Calculated properties

We ran GGA-PBEsol on In₅Sn (R32) and found that its incompressibility is 45 GPa.
We ran MACE-MPA-0 (machine-learned potential) on RhCo₃ (Cmmm) and found that its incompressibility is 208 GPa.